DFT results

Within DD-PBE0 on HSE06 geometries, In-site Ca (CaIn) in bixbyite In2O3 [Ia-3, no. 206] (charge 0, spin 1/2, on the In site with 6 O at a mean 2.18 Å, about C1 symmetry, nucleus: Ca with 6 O at 2.27 to 2.42 Å, part of the defect, 2.42 Å from the atom with the most spin) (remark: a lower, rearranged state exists; the isotropic part lacks core polarization) is found to have an isotropic ⁴³Ca hyperfine coupling a of 1.82 MHz and an axial ⁴³Ca hyperfine coupling b (A∥ = a + 2b) of -0.27 MHz.

Within HSE06 hybrid DFT, the Ca interstitial (Ca_i) in c-Si (charge +1, spin 1/2, about C3v symmetry, nucleus: Ca with 10 Si at 2.55 to 2.83 Å, part of the defect and with the most spin) (remark: probably depends on the cell's size; the isotropic part lacks core polarization) is found to have an isotropic ⁴³Ca hyperfine coupling a of -0.22 MHz and an axial ⁴³Ca hyperfine coupling b (A∥ = a + 2b) of -0.38 MHz.